With r²SCAN+rVV10, we obtain for orthorhombic GdThTe6 (Amm2, orthorhombic) a magnetic moment per atom of 0.0 μB/atom.

With r²SCAN+rVV10, we obtain for cubic Li2MgPb (Fm-3m, cubic) an elongation of the Wulff shape of 1, a flatness of the Wulff polyhedron of 1, an average surface energy γ_avg of the Wulff particle of 0.698 J m-2, an energy of formation of a 5 nm nanocrystal of -0.200 eV atom⁻¹ and a sphericity Ψ of the equilibrium particle shape of 0.96.

With r²SCAN+U, we obtain for a neutral O vacancy in La4Ti5Si4O22 (C2/m) (O-rich) a ΔE_f of 5.7 eV.

Calculations on the (100) surface of cubic scandium pyrogermanate (Fd-3m, cubic) with r²SCAN+rVV10 (remark: a learned potential puts a cut that couldn't be used 0.37 J/m² lower) yield a χ (semilocal DFT) of 3.56 eV and a depth of the valence band maximum below the vacuum level in semilocal DFT of 7.83 eV.

With r²SCAN+rVV10, we obtain for orthorhombic Sr2SiSe4 (Ama2, orthorhombic) a magnetic moment per atom of 0.0 μB/atom.

With r2SCAN, we obtain for the (11-20) surface of rhombohedral Sc3ZnN (R-3c, rhombohedral) a surface energy σ of 1.8 J m-2.

Calculations on the (01-13) surface of trigonal Ta4Nb2W3 (P-3m1, trigonal) with r2SCAN yield a workfunction of 4.7 eV.

With r²SCAN+rVV10, we obtain for zinc-blende gallium phosphide (F-43m, cubic) a bulk elastic modulus of 90 GPa. As measured, it has a bulk modulus of 89.3 GPa.

Calculations on the Sr(i) defect in orthorhombic Sr3GeO (Pnma, orthorhombic) with a hydrogen-like model (on r²SCAN+rVV10's band mass) (remark: a hydrogen-like estimate) yield an E_C − E_D (DD-RSH-CAM) of 0.00 eV and a depth of the deepest CTL from the closest band edge (DD-RSH-CAM functional) of 0.02 eV.

Calculations on trigonal ZrP2O6F2 (P-3m1, trigonal) (scheme: MBD-FI, parts: layers) with HSE06+MBD-FI (on r²SCAN+D4's structures) yield a HSE06+MBD-FI exfoliation energy of 10.6 meV Å⁻².

Calculations on Mo2RuB2 (P4/mnc) with r2SCAN yield a bulk elastic modulus of 332 GPa.

With r2SCAN, we obtain for an isolated Al impurity in tetragonal ordered Hf0.5Zr0.5C (P4/mmm, tetragonal) a solution energy of Al of 2.02 eV, an enthalpy of dissolution per Al atom at saturation of 2.54 eV and a relaxation volume of the Al solute of -4.9 Å^3.

With r2SCAN, we obtain for the (041) surface of FeNi5Al2 (Pbam) a r2SCAN energy change on adsorption of H2O without dissociation of -0.52 eV.

With r2SCAN, we obtain for cubic ordered Zr0.75Ti0.25N (Pm-3m, cubic) a ΔE_f of -1.9 eV atom⁻¹.

Calculations on orthorhombic K2LiAlP2 (Ibam, orthorhombic) with DD-r²SCANH yield an E_g^dir − E_g (DD-r2SCANH) of 0.37 eV.

With r2SCAN, we obtain for rhombohedral Ba3NiO4 (R-3c, rhombohedral) (remark: the magnetic order is undecided) a maximum local magnetic moment of 1.34 μB, a magnetization of 0.16 T and a lowest energy among non-FM spin configurations, referenced to FM of 0.0 meV per magnetic atom.

With r²SCAN+U, we obtain for orthorhombic MgNi2O3 (Immm, orthorhombic) a maximum local magnetic moment of 1.67 μB, a magnetization of 0.00 T and a lowest energy among non-FM spin configurations, referenced to FM of -79 meV per magnetic atom.

Calculations on the v(O)⁰ defect in monoclinic Zn2CoTeO6 (C2/c, monoclinic) (oxygen chemical potential at its upper limit) with r²SCAN+U yield a ΔE_f of 3.2 eV.

Calculations on the (100) surface of NaCl-type dysprosium monosulfide with r2SCAN yield a workfunction of 2.3 eV.

Calculations on the (0001) surface of hexagonal Mg4Al3 (P6/mmm, hexagonal) with r2SCAN (remark: on the first side of (0001), next to Al and Mg) yield a dissociative adsorption barrier of gas-phase H2 (r2SCAN) of 0.799 eV, a final-state energy for H2 dissociation onto adjacent sites (r2SCAN) of -0.09 eV and a r2SCAN transition-state energy for H2 dissociation of 0.80 eV.

With r2SCAN, we obtain for the (011) surface of SmCu6In6 (Immm) a workfunction of 4.2 eV.

With r2SCAN, we obtain for the (11-23) surface of corundum-type Ti2O3 (R-3c) a surface energy σ of 1.6 J m-2.

With r2SCAN, we obtain for rhombohedral Sc2AsSe (R-3m, rhombohedral) a magnetic moment per atom of 0.0 μB/atom.

With r2SCAN, we obtain for monoclinic AgIn31S32 (Cm, monoclinic) a ΔE_f of -0.7 eV atom⁻¹.